When gaseous Mo(SiBrCl2)Br3 is calculated with ωB97M-V//ωB97X-D3(BJ), the ground-state multiplicity is 3. When gaseous Ru(CO)2(tBu-dad)⁺ (cation of: dicarbonyl(1,4-di-tert-butyl-1,4-diazabutadiene)ruthenium) is calculated with ωB97M-V//ωB97X-D3(BJ), the ground-state multiplicity is 2. We ran ωB97M-V//ωB97X-D3(BJ) on gaseous CrCpF⁺ (cation of: (cyclopentadienyl)fluorochromium) and found that its ground-state multiplicity is 4. We ran ωB97M-V//ωB97X-D3(BJ) on gaseous Co(Me-amd)I (Me-amd: N,N'-dimethylacetamidinate) and found that its ground-state multiplicity is 4. When gaseous Ru(OH)3F2 is calculated with ωB97M-V//ωB97X-D3(BJ), the ground-state multiplicity is 2. When gaseous Rh(NH2)Cl2 is calculated with ωB97M-V//ωB97X-D3(BJ), the ground-state multiplicity is 3. We ran ωB97M-V//ωB97X-D3(BJ) on gaseous Cu(NH2)2I (remark: spin-contaminated) and found that its ground-state multiplicity is 1. We ran ωB97M-V//ωB97X-D3(BJ) on gaseous Mo(NHSiH2NHSiH2N(CH3)2)(N(CH3)2)3 and found that its ground-state multiplicity is 1. We ran ωB97M-V//ωB97X-D3(BJ) on gaseous CoCp(thf)⁻ (in loosely held pieces, anion of: (cyclopentadienyl)(tetrahydrofuran)cobalt) (remark: the ion is at best metastable) and found that its ground-state multiplicity is 4. When gaseous Ru(cyclo[CH2CH2CHCHCH2CHCHCH])(CO)3 is calculated with ωB97M-V//ωB97X-D3(BJ), the ground-state multiplicity is 2.